Computed values

When CsTaB2O6 in Pmn21 is calculated with r2SCAN+rVV10, the theoretical direct band gap is 4.21 eV.

When MnCoP₈ (manganese cobalt phosphide) in C2 is calculated with r2SCAN+rVV10, the theoretical direct band gap is 0.53 eV.